Computed values

Fe5CoPdPt3 (Pmm2) / PET-OMat-S (machine-learned potential) / heat of formation -0.14 eV per atom
MgZr6N (P-1), neutral Zr_i, pure-element reservoirs, 24-atom supercell / r2SCAN meta-GGA / formation enthalpy 2.29 eV
Zr2VSe6 (C2/m) / r2SCAN+D3(BJ) / incompressibility 32 GPa
Zr3FeAl3Si2 (P-62m) / GGA-PBEsol / density of electronic states g(E) within roughly 0.4 eV on either side of the Fermi level 0.650 states/eV per atom
(11-20)-oriented ordered In0.5Al0.5As0.25Sb0.75 surface (P3m1), 6.6 Å thin film / GGA-PBEsol / EA 4.47 eV
ordered Mg0.125Cd0.875Se0.5Te0.5 (Cm), pair arrangement: intermediate / r2SCAN+D3(BJ)-ATM / calculated maximum gap around the Fermi energy 0.877 eV / calculated HOMO-LUMO gap 0.877 eV
CuZr2Sb3 (P-4m2), neutral Zr vacancy, 24-atom cell, from the pure elements / GGA-PBEsol / formation enthalpy 3.08 eV
(0 0 1)-oriented Hf3TiIn surface (Cmcm), 8.7 Å thin film / GAM / work function Φ 3.80 eV
CsKS (P4/nmm) / HSE06 hybrid DFT / heat of formation -1.12 eV per atom
Y2CuO4 (Cmce), Zr_Y, site fraction 1/8 / r2SCAN meta-GGA / lattice parameter along the a axis 11.64 Å / cell parameter along the b axis 5.492 Å / unit-cell edge length c 5.427 Å / ⟨d_NN⟩ (dopant site, 6-fold coordination) 2.168 Å / volume change per atom -1.129 %
Ti5Sn3 (P63/mcm), La_Ti (15-fold site), site fraction 1/20 / r2SCAN+SOC (remark: doubtful: it includes the strain energy of another functional's geometry) / ΔE_sub 0.48 eV
(1 0 1)-oriented CaZn4Al2 surface (I4/mmm), 12.3 Å thin film / HSE06 hybrid DFT / calculated E_gap 0.00 eV
CrMnFeGa (F-43m), Cd substituting for Mn, 1 in 8 / GGA-PBEsol / lattice parameter along the a axis 5.667 Å / ⟨d_NN⟩ (dopant site, 8-fold coordination) 2.576 Å / volume change per atom 2.655 %
(1 1 0)-oriented PuRu surface (Pm-3m), 4.7 Å thin film / GGA-PBEsol (remark: doubtful) / net magnetization 2.19 μ_B/atom
Y8GeP3Te4 (R-3m), neutral Y_i, 32-atom supercell / DFT-LDA / density of electronic states g(E) within roughly 0.4 eV on either side of the Fermi level 0.431 states/eV per atom
Nb3WMo2 (Imma) / HSE06 hybrid DFT (remark: doubtful: it includes the strain energy of another functional's geometry) / heat of formation -0.10 eV per atom
MgZrAg, (110) film, about 12 Å thick (on the ordered crystal's own axes), with Cu for the outermost Ag / GGA-PBEsol / average nearest-neighbor distance 2.749 Å / thickness excluding van der Waals radii 9.636 Å / substituent–host NN distance in the slab 2.654 Å
Mg4RhNi (P4/mmm), (110) surface, 8.8 Å film / r2SCAN meta-GGA / surface energy 1.31 J m-2
CoPt3CuNi3 (C2) / r2SCAN meta-GGA / heat of formation -0.11 eV per atom
ordered Ga0.625Al0.375P0.25As0.75 (Pm), neutral Vac_Al (site 1 of 3), pure-element reservoirs, 32-atom supercell / r2SCAN+D3(BJ) (remark: doubtful: it includes the strain energy of another functional's geometry) / formation enthalpy 4.35 eV
MgLaPt2Al2 (P-3m1), Cd_Mg, site fraction 1/6 / rMS-RPBEl / density of electronic states g(E) within roughly 0.4 eV on either side of the Fermi level 0.538 states/eV per atom
(1 1 0)-oriented Y3ScAl4 surface (P4/mmm), 9.9 Å thin film / GGA-PBEsol / density of electronic states g(E) within roughly 0.2 eV on either side of the Fermi level 0.603 states/eV per atom
MgScRhPt (F-43m) / GGA-PBEsol (remark: doubtful) / density of electronic states g(E) within roughly 0.4 eV on either side of the Fermi level 0.391 states/eV per atom
Al2NAs (P3m1), Si substituting for N, 1 in 9 / r2SCAN meta-GGA / lattice parameter along the a axis 3.571 Å / unit-cell edge length c 5.990 Å / ⟨d_NN⟩ (dopant site, 4-fold coordination) 2.403 Å / volume change per atom 3.854 %
Ir8In (I4/mmm), Co_Ir (next to 2 In and 10 Ir), site fraction 1/24 / r2SCAN+rVV10 (remark: doubtful: it includes the strain energy of another functional's geometry) / ΔE_sub -0.11 eV
CaLa4Se5 (I4/m), Te substituting for Se (next to 1 Ca and 5 La), 1 in 15 / GGA-PBEsol / density of electronic states g(E) within roughly 0.4 eV on either side of the Fermi level 0.518 states/eV per atom
Zr2TiNb3N6 (P3m1), neutral Vac_N (site 1 of 6), pure-element reservoirs, 48-atom supercell / vdW-DF3-opt1 (remark: doubtful: it includes the strain energy of another functional's geometry) / formation enthalpy 3.50 eV
Li7Mn5O12 (P2/m) / HSE06 hybrid DFT / highest spin magnetic moment among all atomic sites 2.267 μ_B
(1 0 0)-oriented LaPdAgSn2 surface (P4/nmm), 6.8 Å thin film / r2SCAN meta-GGA / average nearest-neighbor distance 2.786 Å / film thickness (nucleus to nucleus) 5.165 Å / shortest interatomic contact 2.576 Å
YAgS2 (P3m1) / HSE06 hybrid DFT / calculated E_gap 3.19 eV
ZrSeTe (C2/m) / r2SCAN+D3(BJ) / density of electronic states g(E) within roughly 0.2 eV on either side of the Fermi level 0.078 states/eV per atom
In6Al7 (R-3m), neutral Vac_Al (12-fold site), 26-atom supercell / HSE12s / density of electronic states g(E) within roughly 0.4 eV on either side of the Fermi level 0.366 states/eV per atom